Computed values

With DFT-PBE, we obtain for the (001) surface of PtCu4 [Immm, No. 71] (film 13.2 angstroms in thickness) a density of states N(E) averaged over approximately EF ± 0.2 eV of 0.414 states/eV per atom.
As measured, bulk SnO2 (rutile, P42/mnm) has a band gap of 3.7 eV. Calculations on the (001) surface of rutile SnO2 (film 8.0 angstroms in thickness) with HSE06@PBE yield a theoretical minimum vertical band gap of 2.183 eV.
Calculations on the (110) surface of Rb3BrI2 [P4/mmm, No. 123] (film 6.0 angstroms in thickness) with vdW-DF-C09 yield an EA of 1.08 eV.
Calculations on neutral interstitial H (H(i)) in Ti2SSe3 [P3m1, No. 156] (simulation box of 24 atoms) with r2SCAN+rVV10 yield a density of states N(E) averaged over approximately EF ± 0.4 eV of 0.286 states/eV per atom.